{"compound": "AbbA CbA structure of the antiparallel (AP) bilayer with SnSe2 above GaSe", "system": "sites labeled bottom to top, uppercase for anions and lowercase for cations, strained to the same lattice parameter", "method": "rev-vdW-DF2", "remark": "not checked against measurements", "potential step ΔV (upper minus lower vacuum) [mV]": -93.9, "interlayer shear mode (SM) frequency for rigid layers [cm-1]": 15.8, "layer-breathing mode (LBM) frequency for rigid layers [cm-1]": 25.5}
{"compound": "α-quartz SiO2", "space_group": "P3221", "system": "B on Si's site next to interstitial Na, charge 0, C1 symmetry, local vibrational mode: the 2nd highest of 3, in a phonon gap", "method": "DFT (r2SCAN)", "remark": "its lab check passed, but had no case like this", "change in harmonic wavenumber when the defect's boron-11 atom is replaced by boron-10 [cm-1]": 18.1}
{"compound": "Er-doped m-Hf0.5Zr0.5O2 (P21/c), 18.8 cat% Er, with 4.69% compensating O vacancies", "system": "stress-free, Hf13Zr13Er6O61 SQS supercell, one configuration", "method": "hybrid DFT (HSE06)", "remark": "not checked against measurements", "mean optical dielectric constant": 4.20}
{"compound": "clean (110)-oriented NiAl surface", "system": "surface Ni atom (bonded to 6 Al and 4 Ni, and to Br of the adsorbate; 0.2 Å below the adsorbate-free surface's top heavy atom; one of 2 alike) beside reacted HBr (split into Br (on Al and Ni) and H (on Ni)), surface coverage 1.08 nm⁻²", "method": "r²SCAN ΔSCF on r²SCAN+rVV10 geometries", "remark": "its lab check passed, but had no case like this; other products may be lower", "Ni 2p3/2 binding energy (referenced to the Fermi level, calibrated to one measured line) [eV]": 852.51, "Ni 2p3/2 chemical shift referenced to the substrate's own Ni 2p3/2 line [eV]": -0.36, "Ni 2p3/2 XPS shift due to initial-state effects, measured from the substrate's own peak [eV]": -0.32, "final-state term of ΔEB(Ni 2p3/2) relative to the substrate peak [eV]": -0.04}
{"compound": "gas-phase dissociative ionization e⁻ + Me-amd → CH3NC(CH3)NCH2 + H⁺ + 2 e⁻", "system": "parent molecule: the neutral radical of the N,N'-dimethylacetamidinato ligand", "method": "B2GP-PLYP-D3(BJ)//ωB97X-D3(BJ)", "remark": "not checked against measurements", "minimum energy thermochemically required for the reaction at 0 K [eV]": 15.17}
{"compound": "low-density a-InGaZnO4 (ρ = 5.24 g/cm³)", "system": "O atom (bonded to 2 In and 1 Zn; 3.51 Å from the defect) at an O vacancy holding one H (charge +1; as H on metal; the missing O was bonded to 1 In, 1 Ga and 1 Zn; nearest metals Ga at 1.5 Å, Zn at 2.4 Å, In at 3.3 Å, Zn at 3.4 Å and Zn at 3.4 Å)", "method": "HSE06 on r²SCAN geometries", "remark": "such values missed their lab check; a learned potential made the glass", "C_Q (e²qQ/h) of ¹⁷O [MHz]": 3.95}
{"compound": "amorphous InGaZnO_x (In/Ga/Zn molar ratio 10/1/1)", "system": "O atom (bonded to 3 In and 1 Zn; 3.12 Å from the defect) at an O vacancy (charge 0; the missing O was bonded to 3 In; nearest metals In at 2.0 Å, In at 2.1 Å, In at 2.3 Å, In at 2.9 Å and Zn at 3.2 Å)", "method": "DFT (r2SCAN)", "remark": "such values missed their lab check; a learned potential made the glass; it may ionize in a larger cell", "C_Q (e²qQ/h) of ¹⁷O [MHz]": -1.92, "EFG asymmetry parameter η": 0.54}
{"compound": "Cl/Pt(110) with 1.1 Cl atoms nm⁻² adsorbed on the originally clean surface", "system": "removal of one surface atom as Pt(g), 0.87 nm² surface cell", "method": "rev-vdW-DF2//r²SCAN+rVV10", "remark": "not checked against measurements; an upper bound; its electronic state is in doubt; r2SCAN+rVV10's magnetism here may be an artefact", "energy cost of removal at the easiest site found, with any ligands abstracted from the surface [eV]": 5.81}
{"compound": "gaseous RhCp(N2)", "system": "name: (cyclopentadienyl)(dinitrogen)rhodium", "method": "PBE0-D3(BJ)//ωB97X-D3(BJ)", "remark": "not checked against measurements", "vertical electron detachment energy of the anion [eV]": 1.32}
{"compound": "cubic Ag (metallic silver)", "space_group": "Fm-3m", "system": "exchange of a solute Si atom with a neighboring Ag vacancy, migration path of 2.9 Å, initial-to-final site vector (0, 0.5, 0.5) in crystal coordinates", "method": "RPBE", "remark": "not checked against measurements", "migration barrier [eV]": 0.34}
{"compound": "single Al atom on unsupported monolayer hexagonal BN with one B vacancy at 6% equibiaxial tensile strain", "method": "RPBE on r²SCAN+rVV10 geometries", "remark": "the same calculation in r2SCAN+rVV10 missed its lab check", "E_sheet + E_free atom − E_sheet+atom at the most stable site [eV]": 11.07, "lowest-energy-site energy with respect to an adatom on the pristine monolayer [eV]": -10.99}
{"compound": "ZrSi2", "space_group": "Cmcm", "system": "r2SCAN structure, axes c < a < b", "method": "LAK", "specific Sharvin conductance, (111) plane [×10¹⁵ S/m²]": 0.340}
{"compound": "N_O defect in a-In-Zn-O (In/Zn = 1/3)", "system": "O site originally coordinated by three Zn at 1.96, 1.96 and 1.99 Å and one In at 2.18 Å", "method": "DD-PBE0", "remark": "a learned potential made the glass; not checked against measurements, and a related check on crystals missed; a single hole may be bound too weakly; one site in one model; may include the glass's own relaxation", "effective electron correlation energy (U) [eV]": 0.26}
{"compound": "aqueous [Ti(C2O4)2(OH)2]²⁻", "system": "distorted octahedral, singlet, ligand bound by 4 carboxyl O; ligand, in any protonation state: oxalate", "method": "ωB97M-V/SMD//B3LYP-D4 with no outer waters", "highest occupied MO energy [eV]": -9.932, "E_LUMO (possibly a diffuse state) [eV]": 0.300, "Gibbs energy of solvation in a continuum solvent [kJ/mol]": -720.7, "dipole moment (origin at the center of mass) [D]": 7.68}
{"compound": "wurtzite gallium nitride", "system": "Tc on the Ga site, spin state with total moment 2 μB for defect charge +2 and 1 μB for defect charge +1", "method": "HSE06 + one-dimensional multiphonon theory", "remark": "from an extrapolated curve; other routes probably dominate; depends on where the coupling is taken; such values missed their lab check badly, and real capture can be far faster", "direct multiphonon-emission cross section for conduction-band electron capture at 300 K, q = +2 [cm²]": 1.5e-19, "direct multiphonon-emission cross section for conduction-band electron capture at 150 K, q = +2 [cm²]": 7.6e-20, "direct multiphonon-emission cross section for conduction-band electron capture at 450 K, q = +2 [cm²]": 5.3e-19, "electron capture coefficient Cn at 300 K by direct multiphonon capture, initial charge state +2 [cm³/s]": 4e-12, "thermal activation energy of σn near 300 K, electron capture at q = +2 [eV]": 0.06}
{"compound": "amorphous Ta2O5 with 4.7 OH per nm²", "system": "reaction [C2H3O2]* + MoO2Cl2 → Cl* + [C2H3O2]MoO2Cl* at a full inhibitor layer of acetic acid (bound by AcOH + OH* → C2H3O2* + H2O; 3.9 per nm²), less one molecule per cell,, 1.27 nm² cell, gas at 10 Pa", "method": "transition-state theory on rev-vdW-DF2//r²SCAN+rVV10", "remark": "not checked against measurements; one patch of a glass that a learned potential made; the slab has a lower form; with estimated vibrations", "log10 k_fwd (k_fwd in s⁻¹, adsorbed reactant) at 400 °C": 7.8}
{"compound": "Si-doped, O-deficient polar orthorhombic Pca2_1 HfO2 with Si on 3.12% of cation sites and uncompensated vacancies on 3.12% of O sites", "system": "stress-free, Hf31SiO62 SQS supercell, one configuration", "method": "DFT (PBEsol)", "remark": "not checked against measurements", "BH [GPa]": 210, "shear modulus G (VRH) [GPa]": 106}
{"compound": "0.25 ML O(fcc)/Ir(111)-(2×2)", "system": "Co atom (bonded to 5 C and Co) of intact adsorbed dicobalt hexacarbonyl tert-butylacetylene, surface coverage 0.98 nm⁻²", "method": "r²SCAN ΔSCF on r²SCAN+rVV10 geometries", "remark": "its lab check passed, but had no case like this; its calibration, in a metal, may not carry over; at best metastable, as a reacted form is lower; less sure for a transition metal in a compound", "Co 2p3/2 binding energy (referenced to the Fermi level, calibrated to one measured line) [eV]": 780.04}
{"compound": "gaseous Rh(EtCp)(chd)", "system": "10 Pa in 100 Pa of N2, chd: 1,3-cyclohexadiene", "method": "unimolecular rate theory on CCSD(T)//PBE0-D3(BJ)", "remark": "the same calculation in ωB97M-V missed its lab check on main-group rates; faster routes may be missing; the fastest channel needs a change of spin, so may be far slower", "lg(k_upper / s⁻¹) at 100 °C, one-step unimolecular decomposition, sum over channels": -29.5, "lg(k_upper / s⁻¹) at 200 °C, one-step unimolecular decomposition, sum over channels": -18.8, "lg(k_upper / s⁻¹) at 300 °C, one-step unimolecular decomposition, sum over channels": -11.8, "lg(k_upper / s⁻¹) at 400 °C, one-step unimolecular decomposition, sum over channels": -6.9, "T(k_tot,upper = 0.01 s⁻¹) for one-step unimolecular decomposition [°C]": 545}
{"compound": "Cl-covered Ge(001)-2×1", "system": "reaction P(SiH3)3(g) + Cl* → P(SiH3)2* + SiH3Cl(g) (exchange with a surface group; the two bonds swap partners) at a surface Ge atom, 2.56 nm² cell", "method": "r²SCAN+rVV10", "product-state bond length of the newly formed P–Ge bond [angstrom]": 2.32}
{"compound": "amorphous InGaZnO_x (In/Ga/Zn molar ratio 2/1/3)", "system": "In atom (neighbours O at 2.09, 2.13, 2.19, 2.22, 2.33 and 2.36 Å; nearest metal Ga at 3.24 Å), non-defective cell, melt-quench realization 1", "method": "HSE06 ΔSCF on r²SCAN geometries", "remark": "not checked against measurements; a learned potential made the glass", "In 3d core-level shift (CLS) from the mean In binding energy in the pristine film [eV]": 0.10}
{"compound": "an isolated pair of neutral K and Nb atoms", "system": "lowest electronic state found, head-on collision, by centre-of-mass energy", "method": "scalar-relativistic r²SCAN", "remark": "not checked against measurements", "r_min at 1000 eV [angstrom]": 0.561, "r_min at 3000 eV [angstrom]": 0.384}
{"compound": "gas-phase reaction GaCl2(NEt2) → GaCl(NEt2) + Cl", "method": "ωB97M(2)//PBE0-D3(BJ)", "remark": "not checked against measurements", "BDE at 298 K [kJ/mol]": 424.7}
{"compound": "(-111) face of bare monoclinic HfO2", "system": "ordered monolayer of the alcohol C12H26O (R-OH → RO* + H*, R = dodecyl, H* on a surface anion), molecules packed at 2.29 per nm², 1 to a cell", "method": "rev-vdW-DF2", "remark": "this kind of calculation missed its lab check", "ML thickness (top atom of uncoated substrate to top atom of film, leaving out H) [angstrom]": 7.4}
{"compound": "gas-phase reaction TaH5 + H2O → TaH4(OH) + H2", "method": "transition-state theory on ωB97M(2)//PBE0-D3(BJ)", "remark": "not checked against measurements; the reactants first form a complex; the barrier from the reactants' complex may be much higher", "log10 of the effective first-order rate constant in s⁻¹ for 100 Pa of coreactant at 300 °C": 6.9, "log10 of the effective first-order rate constant in s⁻¹ for 100 Pa of coreactant at 400 °C": 6.3}
{"compound": "an isolated pair of neutral Sc and Sr atoms", "system": "lowest electronic state found", "method": "scalar-relativistic r²SCAN", "energy separation of the two lowest-lying electronic configurations found at an internuclear distance of 1.3 Å [eV]": 0.38, "energy separation of the two lowest-lying electronic configurations found at an internuclear distance of 1.4 Å [eV]": 0.65, "energy separation of the two lowest-lying electronic configurations found at an internuclear distance of 1.5 Å [eV]": 0.43, "energy separation of the two lowest-lying electronic configurations found at an internuclear distance of 1.6 Å [eV]": 0.81, "energy separation of the two lowest-lying electronic configurations found at an internuclear distance of 1.8 Å [eV]": 0.40, "energy separation of the two lowest-lying electronic configurations found at an internuclear distance of 2 Å [eV]": 0.09}
{"compound": "hexagonal Os (osmium)", "space_group": "P63/mmc", "system": "freestanding 4.1 nm thick membrane with (0001) surface orientation, made, 19-layer slab at 300 K, current in the [1-100] direction", "method": "DFT (r2SCAN)", "remark": "not checked against measurements; a lower magnetic state may have been missed", "G_ball/W (ΔEF = -0.2 eV) [G₀/nm]": 62.0, "G_ball/W (ΔEF = -0.1 eV) [G₀/nm]": 62.2, "G_ball/W (ΔEF = +0.1 eV) [G₀/nm]": 63.8, "G_ball/W (ΔEF = +0.2 eV) [G₀/nm]": 65.1}
{"compound": "gas-phase reaction Pt(acac)2 + H2 → PtH(acac) + Hacac", "system": "acac: acetylacetonato", "method": "CCSD(T)//PBE0-D3(BJ)", "remark": "not checked against measurements; the saddle lies below the separated products; oxidative addition wasn't searched", "enthalpy of activation, ΔH‡, at T = 298 K for a single step, with separated reactants as the zero of enthalpy [kJ/mol]": 146.3}
{"compound": "S substituting for Ni at the metastable form of the coincidence interface of Si-terminated NiSi2(111) with O-terminated α-quartz SiO2(0001)", "system": "substituting for Ni 1.2 Å from the interface plane, one solute atom per 0.88 nm², matched at 7:4 surface cells, rotated by 19.1°, SiO2 strained by 2.4% and 2.4%", "method": "DFT (r2SCAN)", "remark": "not checked against measurements; an idealized interface, with no sites tried inside the SiO2; the partner has distorted; the clean interface may be only metastable; the solute relaxes over 1 Å off that site", "impurity segregation energy with respect to a substitutional lattice site in bulk NiSi2 (negative if bound) [eV]": -3.78}
{"compound": "amorphous InGaZnO_x (In/Ga/Zn molar ratio 2/3/1)", "system": "Ga atom (bonded to 4 O; 3.52 Å from the defect) at an O vacancy (charge +2; the missing O was bonded to 1 In and 2 Ga; nearest metals Ga at 2.2 Å, In at 2.3 Å, Ga at 2.4 Å, Ga at 3.4 Å and Zn at 3.5 Å)", "method": "HSE06 on r²SCAN geometries", "remark": "such values missed their lab check; a learned potential made the glass", "⁷¹Ga quadrupole coupling C_Q (eQV_zz/h) [MHz]": 9.6}
{"compound": "C54-titanium disilicide", "system": "molybdenum at the titanium position (Mo_Ti)", "method": "DFT (r2SCAN)", "remark": "not checked against measurements", "V_rel [Å^3]": -2.9, "strain derivative of the formation energy under tensile biaxial strain in the (001) plane [meV/%]": 42, "strain derivative of the defect formation energy under uniaxial tension along [100] [meV/%]": 19}
{"compound": "interstitial H near the interface of ZrO2/SiO2 on Si(001)", "system": "1.0 Å into the Si from interface 1, the upper (001) face of Si against SiO2, bonded to 2 Si at charge +1, bonded to 1 Zr at charge -1", "method": "HISS", "remark": "one site in one model; its depth differs with its charge; the same calculation in HSE06 missed its lab check", "trap energy ET − EV for the +1/-1 transition, referenced to the Si valence band [eV]": 0.28}